Calculated properties

Formula & Symmetry & Functional & Real permittivity ε′ at 633 nm & Imaginary part of the relative permittivity at 633 nm \\
\hline
orthorhombic LuRuH$_4$ & Ama2, #40 & r2SCAN & 10 & 4.1 \\
YIr3Zn2 & P6/mmm & r2SCAN & -12 & 20 \\
tetragonal TiVW & P4/nmm, #129 & r2SCAN & -2.2 & 23 \\
monoclinic LaRhSn & C2/m, #12 & r2SCAN & 3.0 & 17 \\
orthorhombic Zr$_2$AlSn$_3$ & Amm2, #38 & r2SCAN & 9.6 & 24 \\
Zr2Fe3Co & P63/mmc & r2SCAN & -1.7 & 28 \\
monoclinic Sr$_3$Pd$_2$Bi$_4$ & C2/m, #12 & r2SCAN+rVV10 & 6.7 & 20 \\
CaIrIn4 & Cmcm & r2SCAN & -5.6 & 19 \\
hexagonal LuNi$_2$Be$_3$ & P6/mmm, #191 & r2SCAN & -5.1 & 11 \\
tetragonal CaYMgAl & P4mm, #99 & r2SCAN & -4.6 & 16 \\
tetragonal MgPt$_2$Ga & I4/mmm, #139 & r2SCAN & -5.0 & 11 \\
La5Al4 & C2/m & r2SCAN & -4.5 & 23 \\